Q: What does DD-r2SCANH give for NdRb₂P₅O₁₅ (Cc) (remark: 4f levels left out)?
A: The excess of the least direct gap over the band gap by DD-r2SCANH is 0.08 eV.

Q: What does DD-r2SCANH with spin-orbit coupling give for bixbyite-type Zr₂ON₂ (Ibca)?
A: The excess of the least direct gap over the band gap by DD-r2SCANH is 0.17 eV.

Task: estimate the DD-r2SCANH with spin-orbit coupling result for UTiNb2O10 (Fddd).
Answer: excess of the least direct gap over the band gap by DD-r2SCANH 0.00 eV

Q: What does DD-r2SCANH with spin-orbit coupling give for SnGa₂MgN₄ (I-42m)?
A: The excess of the least direct gap over the band gap by DD-r2SCANH is 0.00 eV.

Task: estimate the DD-r2SCANH with spin-orbit coupling result for ordered Sr₀.₂₅Ca₀.₇₅O (Pm-3m).
Answer: excess of the least direct gap over the band gap by DD-r2SCANH 0.00 eV

Q: What does DD-r2SCANH with spin-orbit coupling give for In₂CaO₄ (Pnma)?
A: The excess of the least direct gap over the band gap by DD-r2SCANH is 0.00 eV.

Q: What does DD-r2SCANH with spin-orbit coupling give for ordered Mg₀.₈Zn₀.₂S (R3m)?
A: The excess of the least direct gap over the band gap by DD-r2SCANH is 0.00 eV.

Q: What does DD-r2SCANH with spin-orbit coupling give for TaZn₂N₃ (Cmc2₁)?
A: The excess of the least direct gap over the band gap by DD-r2SCANH is 0.06 eV.

Q: What does DD-r2SCANH with spin-orbit coupling give for InZn₂AgS₄ (I-42m)?
A: The excess of the least direct gap over the band gap by DD-r2SCANH is 0.00 eV.

Task: estimate the DD-r2SCANH with spin-orbit coupling result for Ca₂Na₂TeO₆ (C2/m).
Answer: excess of the least direct gap over the band gap by DD-r2SCANH 0.16 eV

Task: estimate the DD-r2SCANH with spin-orbit coupling result for BeSe (P63/mmc).
Answer: excess of the least direct gap over the band gap by DD-r2SCANH 2.30 eV

Q: What does DD-r2SCANH with spin-orbit coupling give for GaSb₃O₆ (Cc)?
A: The excess of the least direct gap over the band gap by DD-r2SCANH is 0.04 eV.

Task: estimate the DD-r2SCANH with spin-orbit coupling result for Cd2TeSe (P-4m2).
Answer: excess of the least direct gap over the band gap by DD-r2SCANH 0.00 eV

Task: estimate the DD-r2SCANH result for Ca₃BN₃ (P4/mmm).
Answer: excess of the least direct gap over the band gap by DD-r2SCANH 0.01 eV

Q: What does DD-r2SCANH with spin-orbit coupling give for HfS₃ (P2₁/m)?
A: The excess of the least direct gap over the band gap by DD-r2SCANH is 0.08 eV.

Task: estimate the DD-r2SCANH with spin-orbit coupling result for Tl₄SiS₄ (Cc).
Answer: excess of the least direct gap over the band gap by DD-r2SCANH 0.29 eV

Task: estimate the DD-r2SCANH result for epsilon-VO₅P (Cc).
Answer: excess of the least direct gap over the band gap by DD-r2SCANH 0.03 eV

Q: What does DD-r2SCANH with spin-orbit coupling give for BaTeO₃ (P2₁/m)?
A: The excess of the least direct gap over the band gap by DD-r2SCANH is 0.02 eV.

Task: estimate the DD-r2SCANH with spin-orbit coupling result for ordered MgTe₀.₇₅S₀.₂₅ (Pmm2).
Answer: excess of the least direct gap over the band gap by DD-r2SCANH 0.00 eV

Task: estimate the DD-r2SCANH with spin-orbit coupling result for In6MoO12 (R-3).
Answer: excess of the least direct gap over the band gap by DD-r2SCANH 0.07 eV

Q: What does DD-r2SCANH with spin-orbit coupling give for TiGe2O6 (C2/c)?
A: The excess of the least direct gap over the band gap by DD-r2SCANH is 0.08 eV.

Q: What does DD-r2SCANH with spin-orbit coupling give for stannite-type GaZn₂CuS₄?
A: The excess of the least direct gap over the band gap by DD-r2SCANH is 0.00 eV.